amorphous Al2O3 on monolayer WSe2, mean line of the regular Se atoms inside the monolayer WSe2 in a stack / r2SCAN ΔSCF on HSE06+D3(BJ) geometries (remark: one small model of the interface) / difference of the Se 3d binding energy from that of gaseous H2Se (the solid's counted from the valence band maximum of monolayer WSe2, and the gas's from the vacuum level) -8.28 eV